DFT results

Within G0W0@r2SCAN (with r2SCAN's spin-orbit coupling added), TaTe4I [P-1] is found to have a calculated lowest direct G₀W₀ quasiparticle gap including SOC of 0.60 eV and a calculated energy of the minimum direct gap above Eg in G₀W₀ with SO coupling of 0.02 eV.